First-principles data

lead at the coincidence-lattice interface of copper (111) with the nitrogen-terminated (111) face of TiN, solute at an Cu site, 0.8 Å from the interface plane, 0.66 nm² of interface per solute atom, matching 4:3 surface unit cells, rotated 30°, TiN at -2.4% and -2.4% strain
functional: DFT (r2SCAN)
remark: not checked against measurements; an idealized interface, with no sites tried inside the TiN
E_seg relative to a substitutional site in bulk Cu (negative if bound): 0.69 eV

Mo at the coincidence boundary between Cu (111) and hexagonal wurtzite AlN (000-1) terminated by N, most compressed Cu site, solute density 1/0.72 nm⁻², coincidence cell 13:9, twist 13.9°, ε(AlN) = -2.2%, -2.2%
functional: DFT (r2SCAN)
remark: not checked against measurements; an idealized interface, with no sites tried inside the AlN; the cell's two interfaces act on each other across the thin layer
E_seg relative to a substitutional site in bulk Cu (negative if bound): -0.37 eV